DFT results

Mg2SnCl6 in #162; r2SCAN+rVV10; electron density of states mass 3.7 m_e; effective density of conduction states at 300 K 1.8e+20 per cm³; distance to the next conduction band 0.00 eV; hole mass 1.0 m_e; hole density of states mass 1.6 m_e; effective density of valence states at 300 K 5e+19 per cm³
Sr2ZnN2 in #139; r2SCAN; electron density of states mass 0.45 m_e; effective density of conduction states at 300 K 7.5e+18 per cm³; distance to the next conduction band 1.32 eV; hole mass 1.1 m_e; hole density of states mass 3.8 m_e; effective density of valence states at 300 K 1.8e+20 per cm³